DFT results

PBE predicts that a (100)-oriented MgZn₂S₂Se surface in I4̄m2 (6.0 Å thick) has a surface energy per unit area of 0.5 J/m².